Calculated properties

Q: What does hybrid DFT (HSE06) give for the point defect Inᵢ in BiIn₃S₄ (Cc)?
A: The transition level above valence band (+1/0) is 1.19 eV and the transition level below conduction band (+1/0) is 0.01 eV.

Task: estimate the r²SCAN with HSE06 band edges result for Ti vacancy in Li2Ti6O13 (C2/m) (site 4i at 0.23 0 0.77) (remark: further charges may be stable).
Answer: transition level above valence band (+4/+3) 0.86 eV, transition level below conduction band (+4/+3) 3.77 eV, transition level above valence band (+3/+2) 1.17 eV, transition level below conduction band (+3/+2) 3.45 eV, transition level above valence band (+2/-1) 1.34 eV and transition level below conduction band (+2/-1) 3.29 eV

Q: What does r²SCAN+rVV10 with HSE06 band edges give for the point defect Cl_S in Al₄(P₂S₆)₃ (C2) (4c site (0.08, 0.02, 0.76)) (remark: further charges may be stable)?
A: The transition level above valence band (+1/-1) is 1.80 eV and the transition level below conduction band (+1/-1) is 1.40 eV.

Task: estimate the r²SCAN with HSE06 band edges result for the point defect Co_Ge in Ca₂Ge₃O₈ (C2/m) (Wyckoff site 2a, x = 0, y = 0, z = 0).
Answer: transition level above valence band (+1/0) 0.77 eV, transition level below conduction band (+1/0) 4.29 eV, transition level above valence band (0/-1) 2.57 eV, transition level below conduction band (0/-1) 2.48 eV, transition level above valence band (-1/-2) 4.91 eV and transition level below conduction band (-1/-2) 0.15 eV

Q: What does DD-RSH-CAM give for the point defect Si_Al in chalcopyrite CuAlTe₂?
A: The transition level above valence band (+1/0) is 1.44 eV, the transition level below conduction band (+1/0) is 1.14 eV, the transition level above valence band (0/-1) is 1.56 eV and the transition level below conduction band (0/-1) is 1.02 eV.

Task: estimate the hybrid DFT (HSE06) result for the point defect v_Sb in SbAs₃Se₆ (P2₁/m) (remark: further charges may be stable).
Answer: transition level above valence band (+1/-3) 0.37 eV and transition level below conduction band (+1/-3) 0.57 eV

Q: What does PBE0 give for C on O's site next to interstitial Li in monoclinic HfO2 (P21/c) (remark: the host may rearrange around C_O–Li_i(+7); C_O–Li_i(+7) may not be converged; C_O–Li_i(+5) may not be converged)?
A: The transition level above valence band (+7/+5) is 2.22 eV.

Q: What does hybrid DFT (HSE06) give for the point defect Pt_Na in Na₂PtH₆ (Fm3̄m)?
A: The transition level above valence band (+1/0) is 2.59 eV, the transition level below conduction band (+1/0) is 2.02 eV, the transition level above valence band (0/-1) is 3.19 eV, the transition level below conduction band (0/-1) is 1.42 eV, the transition level above valence band (-1/-2) is 4.57 eV and the transition level below conduction band (-1/-2) is 0.04 eV.

Q: What does r²SCAN+rVV10 with HSE06 band edges give for the point defect v_Cu in CuTiPSe₅ (P1̄) (site multiplicity 2, Wyckoff letter i, coordinates 0.04, 0.35, 0.37) (remark: further charges may be stable)?
A: The transition level above valence band (0/-1) is 0.31 eV and the transition level below conduction band (0/-1) is 0.62 eV.

Task: estimate the DFT (r2SCAN) result for the (C_Si–Cl_C) defect complex in 4H-SiC (remark: C_Si–Cl_C(-1) can rearrange into a lower defect; C_Si–Cl_C can rearrange into a lower defect).
Answer: transition level above valence band (0/-1) 2.50 eV

Task: estimate the hybrid DFT (HSE06) result for the point defect F_S in AuInS (P2₁/c).
Answer: transition level above valence band (+1/0) 1.37 eV and transition level below conduction band (+1/0) 0.02 eV

Q: What does DD-RSH-CAM give for the point defect Ptᵢ in ZnInGaO₄ (R3m)?
A: The transition level above valence band (+4/+2) is 1.88 eV and the transition level below conduction band (+4/+2) is 2.59 eV.

Q: What does r²SCAN+rVV10 with HSE06 band edges give for the point defect N_Te in ordered AgAlTe₀.₅Se₁.₅ (C2)?
A: The transition level above valence band (0/-1) is 0.09 eV and the transition level below conduction band (0/-1) is 2.10 eV.

Q: What does r²SCAN with HSE06 band edges give for the point defect v_H in cotunnite-type CaH₂ (Pnma) (4c site (0.36, 0.25, 0.43)) (remark: further charges may be stable)?
A: The transition level above valence band (+1/0) is 2.73 eV, the transition level below conduction band (+1/0) is 1.32 eV, the transition level above valence band (0/-1) is 3.97 eV and the transition level below conduction band (0/-1) is 0.08 eV.

Q: What does hybrid DFT (HSE06) give for the (Y_Al–Y_Al) defect complex in α-Al₂O₃?
A: The transition level above valence band (+2/+1) is 0.19 eV, the transition level below conduction band (+2/+1) is 7.91 eV, the transition level above valence band (+1/0) is 0.58 eV, the transition level below conduction band (+1/0) is 7.53 eV, the transition level above valence band (0/-1) is 7.87 eV and the transition level below conduction band (0/-1) is 0.24 eV.

Q: What does hybrid DFT (HSE06) give for the point defect Th_Cu in TlCuThSe₃ (Cmcm)?
A: The transition level above valence band (+3/+2) is 1.04 eV, the transition level below conduction band (+3/+2) is 1.21 eV, the transition level above valence band (+2/+1) is 1.52 eV and the transition level below conduction band (+2/+1) is 0.74 eV.